First-principles data

Formula & Space group & Method & Result \\
\hline
Cs4CaGe3Br12 & Im-3m & r²SCAN+rVV10 & normalized first moment of the occupied Br 4p projected density of states about the VBM -2.64 eV \\
NbNi4Al & C2/m & r²SCAN & resistivity × MFP, worst axis 21.4 ×10⁻¹⁶ Ω m² \\